DFT results

Crystal; Space group; Case; Theory; Formation energy [eV per atom]
Fe2LiO3; Cc, #9; -; r2SCAN+U; -1.75
ScNaO2; Fd-3m, #227; -; DFT-r2SCAN; -3.10
ordered TaSb0.25As0.75; C2, #5; spin-paired calculation; DFT-r2SCAN; -0.42
PaO2F; Fm-3m, #225; -; DFT-r2SCAN; -3.73